Q: What does HSE06 give for the Co interstitial (Co$_{\mathrm{i}}$) in zinc-blende BP [F$\bar{4}$3m] (charge +1, 2 unpaired electrons) (remark: from a small supercell, whose images affect the defect strongly)?
A: The Co–B distance to the 4 nearest B neighbors is 2.04 Å, the Co–B stretching force constant for the 4 nearest B neighbors is 5.7 eV/Å², the Co–P distance to the 6 nearest P neighbors is 2.34 Å and the Co–P stretching force constant for the 6 nearest P neighbors is 5.4 eV/Å².